Cs7Fe4F15 in P2_1/c was studied in DFT-HSE06 (remark: doubtful: it includes the strain energy of another functional's geometry), where its formation energy equals -2.73 eV per atom.
Mg3SnSSe3 in Cm was studied in OFR2, where its calculated band gap equals 1.05 eV.
The (100) facet of AlTiTaO6 in P4_2nm (slab thickness = 9.2 Å) was studied in AM05, where its calculated smallest direct gap equals 2.417 eV.
A neutral Sc antisite on the Pt site (Sc_Pt) (next to 12 Pt) in ScPt7 in Fm-3m (calculated in a cell of 32 atoms) was studied in DFT-PBEsol, where its density of states within about 0.4 eV of the Fermi level equals 0.925 states/eV per atom.
Within vdW-DF3-opt1, the (001) facet of Nb11W in Immm (slab thickness = 14.7 Å) (remark: doubtful: it includes the strain energy of another functional's geometry) is found to have a surface energy of 2.64 J/m².
Within r2SCAN+D4+SOC, the (11-20) surface of LiSrZnF6 in P312 (7.7 Å film) is found to have a density of states within about 0.2 eV of the Fermi level of 0.836 states/eV per atom.
Within r2SCAN+D3(BJ), the (001) facet of inverse perovskite Ba3GeO in Pnma (slab thickness = 7.4 Å) is found to have an ionization potential of 1.79 eV.
Within N12-SX, the (110) facet of RaO in Fm-3m (slab thickness = 10.0 Å) is found to have an electron affinity of 1.13 eV.
Within HSE12, the (100) surface of Cd3Zn3S4Se2 in C2 (6.0 Å film) (remark: doubtful: it includes the strain energy of another functional's geometry) is found to have a surface energy of 0.40 J/m².
A Co substitutional on In (Co_In) in pyrochlore In2Ge2O7 (substitution level 1/8) was studied in HISS, where its calculated widest gap near the Fermi level equals 2.225 eV, its calculated gap between filled and empty levels equals 2.225 eV, its net spin moment of the cell equals 4 μB and its largest spin moment on one atom equals 3.232 μB. Measurements on undoped In2Ge2O7 (C2/m) find a band gap of 4.43 eV.
Within PET-MAD-S 1.6 (machine-learned potential), a Mg substitutional on Zn (Mg_Zn) in CdHgZn2Te4 in Pmm2 (substitution level 1/8) is found to have a substitution energy of -1.01 eV.
Sr2IrGa2 in C2/m was studied in DFT-r2SCAN, where its lattice constant a equals 11.72 Å, its lattice constant b equals 4.388 Å and its lattice constant c equals 11.23 Å.